Simulation summary

r²SCAN+rVV10//rev-vdW-DF2 gives the cyclo[CH(CH2CH3)CH2CH2CH2CH2](a) → cyclo[C(CH2CH3)CH2CH2CH2CH2](a) + H(a) step on a NiAl(100) slab with Al termination (remark: not checked against measurements) a ΔE_rxn (species adsorbed separately) of -0.43 eV.
r²SCAN gives a Ga atom (bonded to 4 O at 1.83 to 1.89 Å) in non-crystalline Ga-Zn oxide of metal composition Ga:Zn = 1:1 (defect-free, quenched sample 5) (remark: such values missed their lab check; a learned potential made the glass) a quadrupole interaction constant C_Q of the ⁷¹Ga nucleus of 22.9 MHz and a quadrupolar asymmetry of 0.47.
HSE06 ΔSCF on r²SCAN geometries gives an In atom (neighbours O at 2.09, 2.10, 2.11, 2.24 and 2.42 Å; nearest metal Ga at 3.05 Å; 3.4 Å from the defect) at interstitial H (charge +1; as a hydroxyl; nearest metals Zn at 2.4 Å, Zn at 2.4 Å, Zn at 2.7 Å, In at 2.8 Å and Ga at 2.9 Å) in InGaZnO4 in a low-density amorphous state at 5.24 g/cm³ (remark: not checked against measurements; a learned potential made the glass; includes a lasting rearrangement of the glass; without the cell's charged background, about 0.2 eV higher per unit of positive charge) an indium 3d core-level binding energy minus its mean value in the film without defects of 0.37 eV.
rev-vdW-DF2 predicts that CHOH on Rh(111) + 2.5 Me-amd/nm² precoverage (1.57 nm² cell, Me-amd: N,N'-dimethylacetamidinate) (remark: this method missed its lab check on clean surfaces; the clean surface's cell may differ in width) has an adsorption energy relative to that on the clean surface (positive = destabilized) of -0.09 eV.
HSE06 on r²SCAN geometries gives O_i at the 90° Ga-core Shockley partial in GaAs in F-43m, no. 216 (Burgers vector 1/6⟨112⟩, line along ⟨110⟩, glide plane (111), core structure: glide set, with the double-period reconstruction, one defect per 16.0 Å of line) (remark: not checked against measurements; includes the potential of a charged line, which depends on the cell) a +2/0 charge-state transition energy at the dislocation core, referenced to the bulk valence band edge of 0.77 eV.
DD-r²SCAN gives Sc on Hf's site next to Si on Hf's site in monoclinic HfO2 in P21/c (in its lowest form at each charge) (remark: not checked against measurements) a relaxation volume (charge state -2, electron reservoir at the VBM) of 7.4 Å^3 and a V_rel (q = -2, E_F = CBM) of 4.9 Å^3.
LAK on r²SCAN geometries gives an O atom (bonded to 4 Zn; 2.87 Å from the defect) at an O vacancy holding two H (charge +2; as one H on metal and a hydroxyl; the missing O was bonded to 1 Ga and 3 Zn; nearest metals Zn at 1.9 Å, Zn at 2.0 Å, Zn at 2.3 Å, Ga at 3.1 Å and Zn at 3.4 Å) in amorphous In-Ga-Zn oxide (In:Ga:Zn = 2:1:3) (remark: such values missed their lab check; a learned potential made the glass) a ¹⁷O quadrupolar coupling constant C_Q of 2.75 MHz.
HISS predicts that HfO2/GaN(0001) interface with a nearby nitrogen vacancy (0.9 Å into the GaN from interface 2, the N face, (000-1), of GaN against HfO2, at a site bonded to 3 Ga + 1 Hf) (remark: one site in one model; shallow levels aren't counted; the defect moves or rebonds away from this site; includes a wider rearrangement of the stack) has a lowest-energy charge state with the Fermi level at the GaN valence band edge of 3 e and a q(E_F = E_CBM), GaN of -1 e.
GGA-PBEsol predicts that the band of the C-C stretch of CH bonded to two C and Ru (the lower in wavenumber of 2 such; one mode per cell) at the reacting site after the step RuCp2 → Ru(C5H5)* + C5H5* on bare W(110) (1.1 nm² cell) (remark: the product may have lower forms) has a d_avg of the bonds involved in the stretching mode of 1.427 angstrom.
HSE06 ΔSCF on r²SCAN+rVV10 geometries predicts that an O atom (in C5H7O2; bonded to C, and to 2 Zr of the surface) of reacted acetylacetone (enol) (split into C5H7O2 (on Zr) and H (on O)) on bare monoclinic-phase ZrO2 (001) substrate (coverage 0.93 per nm²) (remark: not checked against measurements; the surface is metastable, as it has a lower form; other products may be lower) has a shift in oxygen 1s binding energy from that of oxygen bonded to carbon in acetylacetone vapor of 0.75 eV.
LAK on r²SCAN geometries predicts that an In atom (bonded to 6 O; 3.53 Å from the defect) at an O vacancy holding one H (charge +1; as H on metal; the missing O was bonded to 2 In and 1 Ga; nearest metals Ga at 1.9 Å, In at 2.1 Å, In at 2.7 Å, In at 3.3 Å and In at 3.5 Å) in non-crystalline In-Ga oxide of metal composition In:Ga = 2:1 (remark: such values missed their lab check, which had only other elements; a learned potential made the glass) has a ¹¹⁵In C_Q of 100 MHz.
HSE gives the P_Si–H complex near the Si(001)/HfO2 interface (0.4 Å into the Si from interface 1, the upper (001) face of Si against HfO2) (remark: one site in one model; shallow levels aren't counted; the passivant doesn't stay bonded at the defect; includes a wider rearrangement of the stack) a stable charge state q for E_F = E_V (Si) of 2 e and a q(E_F = E_C), Si of -2 e.
r²SCAN+rVV10 predicts that a Ru atom occupying a Ga lattice site in GaAlSb2 in P-4m2, no. 115 (an ordered alloy) has a Ru–Sb nearest-neighbour bond length for charge +1 of 2.55 angstrom, an off-center distance of the Ru dopant, charge state +1 of 0.08 angstrom, a Ru–Sb nearest-neighbour bond length for charge 0 of 2.56 angstrom and an off-center distance of the Ru dopant, charge state 0 of 0.07 angstrom.
r²SCAN predicts that La diffusion via vacancies in AuAl2 in Fm-3m, no. 225 (on Al's site, paired with a vacancy of Al, rich limits set by the pure elements or spontaneous vacancies, ignoring other compounds) (remark: this method missed its lab check; an upper bound; diffusion in real samples may be far faster) has an Au-rich activation energy for diffusion via equilibrium vacancies of 0.77 eV and an Al-rich activation energy for diffusion via equilibrium vacancies of 1.49 eV.
binary-encounter-Bethe (BEB) theory on G0W0 levels//ωB97X-D3(BJ) predicts that gaseous SiCpH3 (name: (cyclopentadienyl)silane) (remark: not checked against measurements) has an electron energy at the ionization cross section maximum of 68 eV.
HSE predicts that a Na atom occupying a Si lattice site in zircon-type HfSiO4 has a Na–O nearest-neighbour bond length for charge 0 of 1.96 angstrom, an off-center distance of the Na dopant, charge state 0 of 1.44 angstrom, a Na–O nearest-neighbour bond length for charge -3 of 1.94 angstrom and an off-center distance of the Na dopant, charge state -3 of 0.01 angstrom.
PBEsol ΔSCF on r²SCAN+rVV10 geometries predicts that an O atom (in CO; bonded to C) of reacted CO (inserted into a surface Si-N bond) on amorphous Si3N4 with 4.3 F and 4.3 NH per nm² (coverage 0.86 per nm²) (remark: not checked against measurements; one small patch, and a learned potential made the glass; the surface is metastable, as it has a lower form; other products may be lower) has an O 1s BE shift (reference: O attached to C in CO vapor) of -6.75 eV.
HSE predicts that a substitutional Ti impurity in Ge (with the pure elements as reservoirs) (remark: an unsure finite-size correction; a hybrid suits this metal reservoir poorly; not checked against measurements) has a formation energy at the VBM for charge state -1 of 1.94 eV.
RPBE gives Mn diffusion along the coincidence interface of Cu(111) with C-terminated 3C-SiC(-1-1-1) (matched at 13:9 surface cells, rotated by 13.9°, SiC strained by -1.4% and -1.4%) (remark: the same calculation in r2SCAN missed its lab check; an idealized interface) a substitutional Mn energy relative to the most stable Mn site there of 0.00 eV and an energy of the Mn–vacancy complex on Cu sites above the most stable Mn configuration there of 0.36 eV.
HSE gives a Sr atom occupying an Al lattice site in AlN (charge 0, spin 1/2, about Cs symmetry) a summed spin population Σρ(Al) of 0.00 electrons, a summed spin population Σρ(N) of 0.95 electrons and a summed spin population Σρ(Sr) of 0.05 electrons.
ωB97M-V//r²SCAN+rVV10 gives the ligand transfer F* + Al(C2H5)3 → C2H5* + AlF(C2H5)2, which hands C2H5 to a top Mg atom (originally bonded to 5 F) on MgF2 surface with (110) orientation (1.58 nm² cell) (remark: r2SCAN+rVV10 missed its lab check on barriers; a higher saddle may lie on the way; a lower path may exist) an intrinsic activation energy (relative to the adsorbed reactant) of 1.28 eV, a transition-state energy relative to the separated reactants of -0.55 eV, a transition-state energy relative to the adsorbed products of 0.56 eV and a max_(i<j) (E_j − E_i) along the reaction path, including desorption of 3.47 eV.
ωB97X-D3(BJ) predicts that gaseous Al(C2H5)(CH3O)2 has a total dipole moment of 1.13 D.
DD-r²SCAN gives Pb on Al's site in alpha-Al2O3 in R-3c (in its lowest form at each charge) (remark: the supercell may bias an open shell's anisotropy; not checked against measurements) a minimum principal component of the elastic dipole tensor for q = 0 (positive = expansive) of 18.6 eV, a middle principal value of the elastic dipole tensor P_ij at q = 0 (positive = expands the crystal) of 29.8 eV and a largest eigenvalue of the defect force-dipole tensor at charge 0 (positive when the defect expands the lattice) of 29.8 eV.
ωB97X-D3(BJ) gives gaseous Sn(CH3O)3(CH3) a total dipole moment of 0.14 D.